Calculated properties

Sc0.375Y0.625AlO3 (Pnma), random alloy
functional: r²SCAN
mixing energy: 16.8 meV/atom
interaction parameter: 0.358 eV per shared site
density: 4.96 g/cm³
volume above Vegard's law: 0.4 %

Ga0.933As0.067P (F-43m, #216), random alloy
functional: r²SCAN
mixing energy: 20.3 meV/atom
interaction parameter: 0.652 eV per shared site
density: 4.11 g/cm³
volume above Vegard's law: -0.4 %

WS0.5Se1.5 (P63/mmc, #194), random alloy
functional: r2SCAN+rVV10
mixing energy: 1.9 meV/atom
interaction parameter: 0.015 eV per shared site
density: 8.77 g/cm³
volume above Vegard's law: 0.4 %

Co21Ge1.5W0.5B6 (Fm-3m), random alloy
functional: r²SCAN
mixing energy: -1.2 meV/atom
interaction parameter: -0.096 eV per shared site
net spin moment: 0.87 μB/atom
density: 8.90 g/cm³
volume above Vegard's law: 0.1 %

TaNbSe3 (P21/m, #11), random alloy
functional: r²SCAN
mixing energy: -9.4 meV/atom
interaction parameter: -0.094 eV per shared site
density: 8.22 g/cm³
volume above Vegard's law: 0.6 %

Co1.5Pd0.5MnAl (Fm-3m, #225), random alloy
functional: r²SCAN
mixing energy: -0.7 meV/atom
interaction parameter: -0.007 eV per shared site
net spin moment: 1.17 μB/atom
density: 7.57 g/cm³
volume above Vegard's law: 1.4 %

Zr0.938Cr0.062O2 (P21/c, #14), random alloy
functional: r²SCAN
mixing energy: 15.4 meV/atom
interaction parameter: 0.790 eV per shared site
net spin moment: 0.04 μB/atom
density: 5.71 g/cm³
volume above Vegard's law: 0.9 %

Cd0.938V0.062S (P63mc, #186), random alloy
functional: r2SCAN+rVV10
mixing energy: 11.1 meV/atom
interaction parameter: 0.379 eV per shared site
net spin moment: 0.09 μB/atom
density: 4.71 g/cm³
volume above Vegard's law: 0.3 %

Cu1.5In0.5O (Pn-3m), random alloy
functional: r²SCAN
remark: The cell didn't keep the structure that is given, since its atoms moved up to 1.4 Å from their sites, so its values are those of a distorted form
mixing energy: -38.3 meV/atom
interaction parameter: -0.306 eV per shared site
density: 6.41 g/cm³
volume above Vegard's law: 0.1 %

B0.967V0.033N (P63/mmc, #194), random alloy
functional: r2SCAN+rVV10
remark: The cell didn't keep the structure that is given, since its atoms moved up to 1.1 Å from their sites, so its values are those of a distorted form
mixing energy: 60.6 meV/atom
interaction parameter: 3.762 eV per shared site
net spin moment: 0.03 μB/atom
density: 2.40 g/cm³
volume above Vegard's law: 1.3 %

YGe0.733Ga0.267 (Cmcm), random alloy
functional: r²SCAN
mixing energy: -21.9 meV/atom
interaction parameter: -0.224 eV per shared site
net spin moment: 0.00 μB/atom
density: 5.80 g/cm³
volume above Vegard's law: -0.2 %

Zr2Si0.25Ir0.75 (I4/mcm, #140), random alloy
functional: r²SCAN
mixing energy: 35.1 meV/atom
interaction parameter: 0.562 eV per shared site
net spin moment: 0.00 μB/atom
density: 9.25 g/cm³
volume above Vegard's law: -0.8 %

Cu2SiSe2.688S0.312 (Cc, #9), random alloy
functional: r²SCAN
mixing energy: 3.8 meV/atom
interaction parameter: 0.081 eV per shared site
density: 5.14 g/cm³
volume above Vegard's law: 0.0 %

Cr2.25V0.75Ge (Pm-3n, #223), random alloy
functional: r²SCAN
mixing energy: -18.4 meV/atom
interaction parameter: -0.131 eV per shared site
net spin moment: 0.01 μB/atom
density: 7.44 g/cm³
volume above Vegard's law: -1.5 %

LaV0.5Sc0.5O3 (Pnma, #62), random alloy
functional: r2SCAN+U
mixing energy: 7.1 meV/atom
interaction parameter: 0.143 eV per shared site
net spin moment: 0.00 μB/atom
density: 6.12 g/cm³
volume above Vegard's law: 0.2 %

Ti0.75Hf0.25 (P63/mmc, #194), random alloy
functional: r²SCAN
mixing energy: 29.5 meV/atom
interaction parameter: 0.157 eV per shared site
density: 7.19 g/cm³
volume above Vegard's law: 0.6 %

Ni1.5Mn1.5V2O8 (Cmce), random alloy
functional: r2SCAN+U
mixing energy: 4.4 meV/atom
interaction parameter: 0.076 eV per shared site
density: 4.54 g/cm³
volume above Vegard's law: -0.2 %

Ti0.5Hf0.5CuSn (P63mc, #186), random alloy
functional: r²SCAN
mixing energy: 3.5 meV/atom
interaction parameter: 0.042 eV per shared site
net spin moment: 0.00 μB/atom
density: 9.25 g/cm³
volume above Vegard's law: 0.7 %

La2Bi0.467Te0.533O2 (I4/mmm, #139), random alloy
functional: r²SCAN
mixing energy: 18.9 meV/atom
interaction parameter: 0.381 eV per shared site
density: 6.78 g/cm³
volume above Vegard's law: 1.1 %

Ni2Si0.375Ge0.625O4 (Fd-3m), random alloy
functional: r2SCAN+U
mixing energy: 1.9 meV/atom
interaction parameter: 0.058 eV per shared site
net spin moment: 0.00 μB/atom
density: 5.78 g/cm³
volume above Vegard's law: 0.0 %

Cu2Cd0.625Zn0.375GeS4 (Pmn21, #31), random alloy
functional: r²SCAN
mixing energy: 3.3 meV/atom
interaction parameter: 0.113 eV per shared site
density: 4.54 g/cm³
volume above Vegard's law: 0.0 %

AlSb0.745P0.255 (F-43m, #216), random alloy
functional: r2SCAN+rVV10
mixing energy: 39.4 meV/atom
interaction parameter: 0.416 eV per shared site
density: 3.91 g/cm³
volume above Vegard's law: -0.5 %

V0.25Ti0.75B2 (P6/mmm, #191), random alloy
functional: r²SCAN
mixing energy: 5.7 meV/atom
interaction parameter: 0.091 eV per shared site
density: 4.68 g/cm³
volume above Vegard's law: -0.1 %

CoNiMnGa (Fm-3m, #225), random alloy
functional: r²SCAN
mixing energy: -55.4 meV/atom
interaction parameter: -0.443 eV per shared site
net spin moment: 1.26 μB/atom
density: 8.52 g/cm³
volume above Vegard's law: 0.7 %